Calculated properties

r2SCAN+rVV10 run on cesium nickel bromide (CsNiBr3) (P63/mmc) finished: largest local magnetic moment (spin contribution) = 1.554 Bohr magnetons
r2SCAN run on BaPb2S3 (P-3m1), neutral Pb-on-S antisite (next to 6 Pb), 24-atom cell (remark: doubtful) finished: largest local magnetic moment (spin contribution) = 0.571 Bohr magnetons
AM05 run on zinc titanium niobium oxide (ZnTiNb2O8) (P2), neutral Ti antisite on the Nb site (4-fold site), cell size N_atoms = 24 (remark: doubtful: the cell's symmetry or starting geometry may have kept it from a lower structure) finished: largest local magnetic moment (spin contribution) = 0.174 Bohr magnetons
TM run on lithium lead niobium oxide (Li11PbNb4O16) (P2) finished: largest local magnetic moment (spin contribution) = 0.643 Bohr magnetons